We ran DFT (PBEsol) on AgAsO2 [C2, no. 5] and found that its lattice constant a is 9.254 Å, its lattice constant b is 4.456 Å, its lattice constant c is 6.696 Å, its density is 5.501 g/cm³, its mean distance to the nearest neighbour is 1.896 Å and its β of the conventional cell is 110.1 °.
When N_O (4-fold site) in post-perovskite CaRhO3 (N doping level: 16.7%) is calculated with DFT (r2SCAN), the lattice constant a is 3.126 Å, the lattice constant b is 9.829 Å, the lattice constant c is 7.268 Å, the mean distance from the doped site to its 2 nearest neighbours is 1.818 Å and the change in volume per atom is 0.157 %.
When zinc oxide is calculated with DFT (PBE), the lattice constant a is 3.280 Å, the lattice constant c is 5.294 Å, the density is 5.477 g/cm³, the mean distance to the nearest neighbour is 1.999 Å and the shortest distance between two atoms is 1.999 Å. When it is measured, a = 3.25, c = 5.213 Å (wurtzite, 298 K) and the density is 5.606 g/cm³ (bulk).
We ran DFT (r2SCAN) on ScInAl2N4 [I-4, no. 82] and found that its lattice constant a is 4.698 Å and its lattice constant c is 9.068 Å.
When W_Zr (14-fold site) in ZrTi2O [Cmmm, no. 65] (W doping level: 25%) is calculated with DFT (PBE), the lattice constant a is 4.914 Å, the lattice constant b is 8.038 Å, the lattice constant c is 5.893 Å, the mean distance from the doped site to its 14 nearest neighbours is 3.050 Å and the change in volume per atom is -4.122 %.
We ran DFT (r2SCAN) on C_N (next to 6 Ta) in TaWN2 [Pmm2, no. 25] (1 of 12 replaced) and found that its lattice constant a is 2.876 Å, its lattice constant b is 8.710 Å, its lattice constant c is 5.030 Å, its mean distance from the doped site to its 6 nearest neighbours is 2.218 Å and its change in volume per atom is 0.341 %.
We ran DFT (PBE) on TiCo3Al2 [Pmma, no. 51] and found that its lattice constant a is 5.787 Å, its lattice constant b is 2.917 Å, its lattice constant c is 8.646 Å, its density is 6.340 g/cm³, its mean distance to the nearest neighbour is 2.499 Å and its mean distance from Ti to its 8 nearest neighbours is 2.506 Å.
When Ba2PtAuAs2 [P-6m2, no. 187] is calculated with DFT (PBE), the lattice constant a is 4.460 Å, the lattice constant c is 9.516 Å, the density is 8.273 g/cm³, the mean distance to the nearest neighbour is 2.864 Å and the shortest distance between two atoms is 2.575 Å.